Simulation summary

## TiSi2 (Fddd), Mo on Si's site, rich limits set by the pure elements or spontaneous vacancies, ignoring other compounds
optB86b-vdW on r2SCAN geometries results
remark: not checked against measurements
solution energy (Ti-rich, Mo from bulk Mo): 0.84 eV
solution energy (Si-rich, Mo from bulk Mo): 1.67 eV

## Ta (Im-3m, cubic), W at a substitutional site
PBEsol on r2SCAN geometries results
remark: not checked against measurements
solution energy (against bulk W): -0.17 eV

## one excess Au atom in hydrogenated a-Si with 10% H, charge state q = -1, electron chemical potential at midgap, average over the cells' most stable sites
PBEsol on r2SCAN geometries results
remark: not checked against measurements; a learned potential made the glass
solution energy (against bulk Au): -0.51 eV
solution energy (against a free Au atom): -4.25 eV

## interstitially incorporated Li in amorphous Ga₂O₃, charge state q = +1, electron chemical potential at midgap, average over the cells' most stable sites
DD-PBE0 on r2SCAN geometries results
remark: not checked against measurements; a learned potential made the glass
solution energy (against a free Li atom): -5.33 eV

## CuAl2 (I4/mcm), Au on Cu's site
r2SCAN meta-GGA results
remark: not checked against measurements
solution energy (against bulk Au and bulk Cu): 0.00 eV

## Ti₅Si₃ (P6₃/mcm, hexagonal), Zn substituting for Si, chemical potentials bounded by the elemental phases or spontaneous vacancy formation, competing compounds not considered
RPBE on r2SCAN geometries results
remark: not checked against measurements
solution energy (Ti-rich, Zn from bulk Zn): -0.20 eV
solution energy (Si-rich, Zn from bulk Zn): 1.80 eV

## Ti₃SiC₂ (P6₃/mmc, hexagonal), Cu substituting for Si
optB86b-vdW on r2SCAN geometries results
remark: not checked against measurements
solution energy (against bulk Cu and bulk Si): 1.29 eV

## interstitial Ga solute atom in organically modified silicate glass (SiCOH) with two methyl groups to every three Si, charge state q = +2, electron chemical potential at midgap, average over the cells' most stable sites
DD-PBE0 on r2SCAN geometries results
remark: not checked against measurements; the glass is a bond-switching model
solution energy (against a free Ga atom): 1.16 eV

## NiSi (Pnma), F trapped at a vacancy of Si, F next to 3 Ni, including the vacancy's formation, F taken from HF with release of H2, removed Si referred to the pure element
r2SCAN+rVV10 on rescaled r2SCAN geometries results
remark: not checked against measurements
solution energy (without zero-point energy): 2.64 eV
solution energy (with zero-point energy from r2SCAN): 2.57 eV

## NbC (Fm-3m, cubic), Al substituting for Nb
PBEsol on r2SCAN geometries results
remark: not checked against measurements; the ideal crystal is unstable in this method
solution energy (against bulk Al and bulk Nb): 1.97 eV

## interstitially incorporated Rb in amorphous Si₃N₄, charge state q = +1, electron chemical potential at midgap, average over the cells' most stable sites
HSE06 on r2SCAN geometries results
remark: not checked against measurements; a learned potential made the glass; the guest binds to a flaw of the glass in some cells; the glass settled further in some cells
solution energy (against a free Rb atom): -0.74 eV

## TiN (Fm-3m, cubic), Mn substituting for N, chemical potentials bounded by the elemental phases or spontaneous vacancy formation, competing compounds not considered
RPBE on r2SCAN geometries results
remark: not checked against measurements
solution energy (Ti-rich, Mn from bulk Mn): 4.73 eV
solution energy (N-rich, Mn from bulk Mn): 6.50 eV

## RuSi (Pm-3m, cubic), B trapped at a vacancy of Si, B neighbouring 4 Ru and 1 Si, vacancy creation included, B dissolved from rhombohedral α-B, Si removed to its elemental phase
r2SCAN meta-GGA results
remark: not checked against measurements
solution energy (without zero-point energy): 1.58 eV

## W (Im-3m, cubic), B in an interstitial position, B in its ground-state site, adjacent to 6 W, reference state: alpha-rhombohedral boron
r2SCAN meta-GGA results
remark: this method missed its lab check on heats of solution
solution energy (without zero-point energy): 2.23 eV

## an extra Sb atom in organosilicate glass (SiCOH) with two methyl groups to three Si, charge +1, Fermi level at mid-gap, mean over cells' lowest sites
HSE06 on r2SCAN geometries results
remark: not checked against measurements; the glass is a bond-switching model
solution energy (against a free Sb atom): 0.17 eV

## an extra Ru atom in amorphous SiO2 with one OH group to six Si, charge +2, Fermi level at mid-gap, mean over cells' lowest sites
DD-PBE0 on r2SCAN geometries results
remark: not checked against measurements; the glass is a bond-switching model
solution energy (against a free Ru atom): -1.75 eV